Simulation summary

Calculations on LiAuF₅ (P1̄, No. 2) with r2SCAN yield an electron effective mass at 13° from [11̄1̄] of 15 m_e and an electron effective mass at 6° from [101] of 25 m_e.
Calculations on KZnP (P6₃/mmc, No. 194) with r2SCAN yield an electron effective mass in the ab plane of 0.33 m_e and an electron effective mass along c of 0.55 m_e.
With r2SCAN+rVV10, we obtain for K2AgBr4 (P4/mmm) an electron effective mass in the ab plane of 0.92 m_e.
Calculations on Ba3CaOs2O9 (P-3m1) with r2SCAN yield an electron effective mass in the ab plane of 1.6 m_e and an electron effective mass along c of 2.0 m_e.
Calculations on Na₃AsSO₃·7H₂O (P2₁, No. 4) with r2SCAN yield an electron mass parallel to the b-axis of 0.49 m_e, a me* at 17° from the (100) plane normal of 0.59 m_e and an electron mass 17° off the c-axis of 0.60 m_e.
Calculations on stannite CuZn₂GaS₄ with r2SCAN yield an electron effective mass in the ab plane of 0.20 m_e and an electron effective mass along c of 0.20 m_e.
Calculations on Rb₂B₂Se₇ (C2/c, No. 15) with r2SCAN+rVV10 yield a me* at 15° from the (100) plane normal of 0.29 m_e, an electron mass 15° off the c-axis of 2.6 m_e and an electron mass parallel to the b-axis of 10 m_e.
With r2SCAN+U, we obtain for Li₄MnCl₆F (I4̄m2, No. 119) an electron effective mass in the ab plane of 1.1 m_e and an electron effective mass along c of 1.3 m_e.
With r2SCAN, we obtain for FeMo₃S₄ (P1̄, No. 2) an electron effective mass at 30° from the normal to the ac plane of 2.4 m_e, an electron effective mass along a direction 51° from [100] of 11 m_e and an electron mass 39° off the c-axis of 13 m_e.
With r2SCAN, we obtain for Tl₂ZrW₃O₁₂ (R3̄m, No. 166) an electron effective mass in the ab plane of 1.0 m_e.
With r2SCAN+rVV10, we obtain for Mg₅TeSe₄ (I4̄m2, No. 119) an electron effective mass in the ab plane of 0.23 m_e and an electron effective mass along c of 0.24 m_e.
With r2SCAN+U, we obtain for CaTi₂O(PO₄)₂ (Pnma, No. 62) an electron mass parallel to the b-axis of 28 m_e.
With r2SCAN, we obtain for NaMg4Os2H13 (P63/mmc) an electron effective mass in the ab plane of 0.94 m_e and an electron effective mass along c of 0.96 m_e.
With r2SCAN, we obtain for YCuMo2O8 (P1) an electron effective mass at 22° from [011] of 0.97 m_e, an electron mass 16° off the c-axis of 1.5 m_e and a me* at 10° from the (100) plane normal of 6.9 m_e.
Calculations on CaRuO₄ (I4₁/amd, No. 141) with r2SCAN yield an electron effective mass in the ab plane of 11 m_e and an electron effective mass along c of 6.4 m_e.
With r2SCAN, we obtain for MnCm₆Si₂S₁₄ (P3, No. 143) an electron effective mass in the ab plane of 2.3 m_e and an electron effective mass along c of 1.1 m_e.